r2SCAN run on (110) MoTa3 surface in Fm-3m, film thickness 6.9 Å finished: WF = 4.79 eV
r2SCAN+D3(BJ) run on (100) In5Nb2 surface in P4/mbm, film thickness 10.0 Å finished: WF = 4.16 eV
r2SCAN run on Mn2NiO8, Fe substituting for Mn in a sheet, 1 in 6 (remark: doubtful) finished: WF = 7.66 eV
PBEsol run on (100) RhRuBaP2 surface in I-4m2, film thickness 7.9 Å finished: WF = 4.14 eV
PBEsol run on (010) AgCoLa2 surface in P21/m, film thickness 11.1 Å finished: WF = 2.91 eV
r2SCAN run on AlCr, (110) film, with a thickness of about 11 Å (remark: doubtful) finished: WF = 4.34 eV
r2SCAN run on (10-10) Cu2CaSi surface in R-3m, film thickness 7.1 Å finished: WF = 3.85 eV
r2SCAN run on Rh3Ga2Al2 in R-3m, (0001) surface, 13.5 Å film (remark: doubtful) finished: WF = 4.75 eV